First-principles data

GLLB-SC predicts that Al1 In2 Se3 in P1, #1 ([010] axis strained uniaxially by +2.4%) has a calculated band gap of 1.8 eV.